DFT results

h-BN (space group P63/mmc), Al on B's site, net spin 0 μB at charge 0 and 1 μB at charge -1
functional: DD-r2SCAN
remark: one charge is never the lowest (negative U); from an extrapolated curve; such values missed their lab check
Franck–Condon energy E$_{FC}$ in final charge state -1, from the ground-state geometry of initial charge state 0: 1.38 eV

interstitial Ta in amorphous SiO$_{2}$, charge state +3, averaged over the lowest-energy site in each cell
functional: r2SCAN
remark: a learned potential made the glass
atoms-in-molecules (AIM) charge on Ta: 2.88 e
N↑ − N↓: 0.0 Bohr magnetons

reaction Co(cyclo[CCHCHCHCH])(Cp)* → Co(Cp)* + cyclo[CCHCHCHCH]* on Co(0001)
functional: harmonic transition-state theory on RPBE//rev-vdW-DF2
remark: an adsorbate's ring lies on the surface, and has nearly left its metal; the saddle has no imaginary mode on a rigid slab
log10 k$_{f}$(200 °C) in s⁻¹: 6.1
log10 k$_{f}$(300 °C) in s⁻¹: 7.4
log10 k$_{f}$(400 °C) in s⁻¹: 8.3

a-InZnO (In:Zn = 5:1), O atom (bonded to 3 In and 1 Zn; 3.60 Å from the defect) at an O vacancy (charge +2; the missing O was bonded to 4 In; nearest metals In at 2.1 Å, In at 2.4 Å, In at 2.6 Å, In at 3.1 Å and In at 3.1 Å)
functional: r2SCAN
remark: such values missed their lab check; a learned potential made the glass
¹⁷O quadrupolar coupling constant C_Q: 2.18 MHz
EFG asymmetry parameter η: 0.67

interstitial O near the a-HfO$_{2}$/a-InGaZnO$_{4}$ interface, 6.9 Å into the amorphous InGaZnO4 from interface 2, bonded to 1 In + 1 O + 1 Zn at charge 0, bonded to 1 Ga + 3 Zn at charge -2, Fermi level at the VBM of amorphous InGaZnO4, against O2 molecules
functional: r2SCAN
remark: one site in one model; not checked against measurements
formation energy, charge state 0: 0.86 eV

cubic indium(III) phosphide (space group F$\bar{4}$3m, cubic), (1 0 0) facet, relaxed 1×1 slab, t = 20.7 Å, layer spacing d = 1.48 Å at the cut, as-cleaved P/In surfaces, uppermost In on the In surface
functional: r2SCAN
remark: the clean faces are a reconstruction, which may need heat to form; may depend on the slab's thickness
out-of-plane displacement Δz from the bulk site (positive outward): -0.10 Å
in-plane displacement from the bulk position: 0.97 Å
Bader effective charge Q: 0.52 e
minimum In-P distance: 2.657 Å
atomic moment μ$_{at}$: 0.09 Bohr magnetons

clean NiAl(110) surface, W atom (bonded to O and 4 Cl, and to Ni of the surface) of intact adsorbed WOCl4, at a coverage of 1.08/nm²
functional: PBEsol ΔSCF on r2SCAN+rVV10 geometries
remark: not checked against measurements; partly dissociated, with a bond stretched by over 18%; less sure for a transition metal in a compound
E$_{B}$(W 4f7/2) + φ(adsorbate-free surface) − E$_{B}$(W 4f7/2 of gaseous WOCl$_{4}$, site bonded to O and 4 Cl): -4.86 eV

rupture of the Si–N linkage of SiF$_{3}$–NHSiF$_{3}$ (a molecular model of silicon nitride) on reaction with the F⁻ ion in water, 3 added explicit waters, c(etchant) = 1 mol/L, along the associative path
functional: r2SCAN-D4/SMD//B3LYP-D4
remark: this method missed its lab check; ωB97M-V's Si-N barriers are far below those from measured etch rates
Gibbs free energy barrier at 25 °C (largest rise from the reactants or any preceding minimum): 41.6 kJ mol⁻¹
log10 of the Eyring rate constant per bond (s⁻¹) at 25 °C and 1 M etchant: 5.5

clean Ru(0001) surface, one impact of a neutral 50 eV Ar atom, perpendicular incidence, nominal impact point 0.1 Å from the topmost Ru, incidence axis 0.10 Å from Ru in the top layer and 1.48 Å from Ru 2.0 Å below that layer, T$_{s}$ = 0 K, evaluated at the projectile's force maximum
functional: PBEsol on r2SCAN geometries
remark: not checked against measurements; one trajectory, not a mean
potential energy relative to the slab at rest and the projectile at infinity: 35.88 eV

a-InZnO (In:Zn = 2:1), O atom (bonded to 3 In and 1 Zn; 3.50 Å from the defect) at an O vacancy holding two H (charge +2; as one H on metal and a hydroxyl; the missing O was bonded to 1 In and 2 Zn; nearest metals Zn at 1.7 Å, In at 2.1 Å, Zn at 2.5 Å, In at 3.4 Å and In at 3.5 Å)
functional: r2SCAN
remark: such values missed their lab check; a learned potential made the glass
¹⁷O quadrupolar coupling constant C_Q: 1.27 MHz
EFG asymmetry parameter η: 0.53

cubic silicon (space group Fd$\bar{3}$m, cubic), Lomer edge dislocation with an V interstitial, Burgers vector 1/2⟨110⟩, line along ⟨110⟩, glide plane (001), core structure: 5/7 ring, one defect per 15.4 Å of line
functional: r2SCAN
remark: this method missed its lab check; may be much too strong, as the cell's other dislocations add to the shear; the clean core has a lower form, which was corrected for; the crystal between the cell's cores is strongly sheared
defect–dislocation interaction energy at E$_{F}$ = E$_{g}$/2 above the VBM, attraction counted as positive, charge 0 at the core and +1 in bulk: 0.40 eV
E$_{b}$ to the dislocation (q = +2, E$_{b}$ > 0 attractive): 0.35 eV
E$_{b}$ to the dislocation (q = +1, E$_{b}$ > 0 attractive): 0.30 eV
E$_{b}$ to the dislocation (q = 0, E$_{b}$ > 0 attractive): 0.59 eV

α-quartz GeO2 (space group P3121), Al on Ge's site next to N on O's site, charge +1, spin 1/2, about C1 symmetry, nucleus: Al with 3 O at 1.68 to 1.89 Å and 1 N at 1.94 Å, part of the defect, 1.94 Å from the atom with the most spin
functional: HSE06
remark: the isotropic part lacks core polarization
isotropic component of the aluminum-27 hyperfine interaction: -19.6 MHz
axial part b of the aluminum-27 hyperfine interaction (A∥ = A$_{iso}$ + 2b): 1.67 MHz